First-principles data

- γ-titanium monoaluminide [P4/mmm]: rVV10 lattice constant a 2.822 Å, lattice constant c 4.066 Å [measured: TiAl (tetragonal P4/mmm): a = 2.831, c = 4.067 Å (phase in multiphase Ta-doped Ti-Al alloy, XRD Rietveld refinement)]
- zinc aluminate spinel [Fd$\bar{3}$m]: r2SCAN meta-GGA lattice constant a 8.085 Å [measured: a = 8.086 Å (spinel, X-ray diffraction)]